DFT results

formula & symmetry & case & method & result \\
\hline
intermetallic CsPd$_{3}$Bi$_{5}$ & #191 & - & r2SCAN & E$_{f}$ -0.3 eV/atom \\
NiCO$_{3}$ & #167 & - & B3LYP & computed VBM–CBM gap 5.1 eV \\
sodium cobalt telluride (Na$_{2}$CoTe$_{2}$) & #72 & - & r²SCAN+rVV10 & calculated density 4.39 g cm⁻³; decomposition energy ΔE$_{d}$ (compound minus competing phases) 63 meV atom⁻¹; cohesive energy E$_{c}$ 3.11 eV/atom \\
potassium niobium molybdenum oxide (K$_{4}$Nb$_{2}$Mo$_{3}$O$_{16}$) & #42 & - & r2SCAN & volume per atom 13 Å³/atom \\
manganese iridium germanide (MnIrGe) & #129 & - & r2SCAN & largest site-resolved magnetic moment 3.97 μ_B; saturation magnetic polarisation J$_{s}$ 0.00 T; spin polarization ratio at the Fermi energy (absolute value) 0.0 %; energy of the lowest non-ferromagnetic order relative to the ferromagnetic state -47 meV per magnetic atom \\
HfTaNbO7 & P1 & no spin & r²SCAN+rVV10 & computed smallest direct gap 2.85 eV \\
K$_{2}$GeBr$_{6}$ & #225 & - & HSEsol & computed VBM–CBM gap 1.6 eV \\
Rb3CuCoO5 & P1 & - & r2SCAN & calculated density 3.83 g cm⁻³; decomposition energy ΔE$_{d}$ (compound minus competing phases) 38 meV atom⁻¹; cohesive energy E$_{c}$ 3.81 eV/atom \\
barium ruthenium phosphide (BaRuP) & #129 & - & r2SCAN & modulus of rigidity (G) 20 GPa; Young's modulus 51 GPa \\
PdAlF5 & Imma & no spin & r²SCAN+rVV10 & E$_{f}$ -2.7 eV/atom \\
TiSeS & #156 & - & HSE06+D3 & calculated density 4.61 g cm⁻³; decomposition energy ΔE$_{d}$ (compound minus competing phases) -1 meV atom⁻¹ \\
barium lead hafnium oxide (Ba$_{2}$PbHfO$_{6}$) & #148 & - & the Bethe-Salpeter equation (on r²SCAN's bands) & BSE-calculated electron–hole binding energy of the lowest-lying spin-singlet exciton 0.332 eV; splitting between the lowest singlet and the first non-dark singlet 332 meV \\
matlockite-type BaIF & #129 & - & r2SCAN & magnetic moment 0.0 μB per atom \\
cesium platinum selenide (Cs$_{2}$PtSe$_{4}$) & #12 & - & r²SCAN+rVV10 & computed smallest direct gap 1.37 eV \\
cubic CsFeO$_{2}$ & - & - & r²SCAN linear response, mean field & mean-field Néel temperature T_N from linear-response theory 1837 K \\
BaLu3ZrN5 & P21/m & - & r2SCAN & E$_{f}$ -1.8 eV/atom \\